Calculated properties

| Crystal | Space group | Case | Functional | Result | experiment |
|---|---|---|---|---|---|
| rock-salt lanthanum monosulfide | - | -1.6% (001) biaxial strain | GGA-PBEsol | density of states N(E) averaged over approximately EF ± 0.2 eV 0.537 states/eV per atom; average band velocity magnitude at EF 7.243 10⁵ m/s; unscreened plasma energy averaged over polarisation directions 5.985 eV; Drude ħω_p (ab-plane component) 6.048 eV; intraband plasma frequency ωp (E ∥ c) 5.857 eV; (ρλ)_avg over directions 10.85 10⁻¹⁶ Ω m² | - |
| fcc copper | - | -2.4% (001) biaxial strain | vdW-DF-cx | density of states N(E) averaged over approximately EF ± 0.2 eV 0.285 states/eV per atom; average band velocity magnitude at EF 11.37 10⁵ m/s; unscreened plasma energy averaged over polarisation directions 9.306 eV; Drude ħω_p (ab-plane component) 9.284 eV; intraband plasma frequency ωp (E ∥ c) 9.350 eV; (ρλ)_avg over directions 6.480 10⁻¹⁶ Ω m² | unstrained Cu (Fm-3m): plasma energy 8.7 eV (Drude fit with constant interband permittivity), plasma energy 8.88 eV (Drude fit to measured dielectric function), plasma energy 9 eV (approximate, Drude plasma energy) |
| NaAlSi | P4/nmm | -2% (001) biaxial strain | PBE+D3(BJ) | density of states N(E) averaged over approximately EF ± 0.2 eV 0.161 states/eV per atom; strain energy per atom 6.455 meV/atom; average in-plane normal stress (+ tensile, − compressive) -2.555 GPa | - |
| NbTaVC2 | R3m | - | GGA-PBEsol | density of states N(E) averaged over approximately EF ± 0.2 eV 0.391 states/eV per atom; unscreened plasma energy averaged over polarisation directions 4.832 eV; Drude ħω_p (ab-plane component) 4.632 eV; intraband plasma frequency ωp (E ∥ c) 5.208 eV; (ρλ)_avg over directions 12.27 10⁻¹⁶ Ω m²; (ρλ)_ab 13.10 10⁻¹⁶ Ω m² | - |
| fluorite-type AuGa2 | - | at 5 GPa | GGA-PBE | density of states N(E) averaged over approximately EF ± 0.2 eV 0.279 states/eV per atom; average band velocity magnitude at EF 11.51 10⁵ m/s | - |
| TaNbMoC2 | R3m | - | GGA-PBEsol | density of states N(E) averaged over approximately EF ± 0.2 eV 0.510 states/eV per atom; arithmetic mean of the Voigt and Reuss shear moduli 150.8 GPa; E_VRH 385.7 GPa; C11 507.3 GPa; C12 146.3 GPa; C13 205.8 GPa | - |
| MoSiC2 | P-4m2 | - | r²SCAN | density of states N(E) averaged over approximately EF ± 0.2 eV 0.684 states/eV per atom; average band velocity magnitude at EF 3.732 10⁵ m/s; unscreened plasma energy averaged over polarisation directions 5.364 eV; Drude ħω_p (ab-plane component) 5.616 eV; intraband plasma frequency ωp (E ∥ c) 4.820 eV; (ρλ)_avg over directions 7.959 10⁻¹⁶ Ω m² | - |
| LuNi2Si2 | I4/mmm | - | SCAN | density of states N(E) averaged over approximately EF ± 0.2 eV 0.591 states/eV per atom | - |